First-principles data

With DFT-r2SCAN, we obtain for TmMn6Ga2Sn4 [P6/mmm, #191] (remark: 4f moments left out) a log-log slope of magnetic moment versus volume of 0.96 and an incompressibility K of 66.5 GPa.
Calculations on NdAl2Ge2 [P-3m1] with DFT-r2SCAN yield an intensity reflection coefficient at 450 nm of 48 %, an intensity reflection coefficient at 550 nm of 45 %, an intensity reflection coefficient at 633 nm of 42 % and an intensity reflection coefficient at 650 nm of 41 %.
With DFT-r2SCAN, we obtain for LaYPt [P4/nmm, #129] a bulk modulus K of 65 GPa.
With DFT-r2SCAN, we obtain for Sc2CoGe3 [Cm, #8] a 400–700 nm absorption cross section per volume of a sphere in water in the small-particle limit of 14 μm²/μm³ and a 700–1350 nm absorption cross section per volume of a sphere in water in the small-particle limit of 4.4 μm²/μm³.